[r²SCAN+rVV10] ZnCdTe (90% Zn) (P6_3mc, hexagonal), configurationally random alloy: mixing enthalpy = 4.0 meV/atom, Ω (regular solution model) = 0.090 eV per shared site, ρ_calc = 5.71 g/cc, excess volume over the linear Vegard interpolation between end members = 0.0 %
[DFT (r2SCAN)] Ag0.746Pt0.254 (Fm-3m, cubic), configurationally random alloy: mixing enthalpy = -21.7 meV/atom, Ω (regular solution model) = -0.114 eV per shared site, ρ_calc = 12.98 g/cc, excess volume over the linear Vegard interpolation between end members = -0.8 %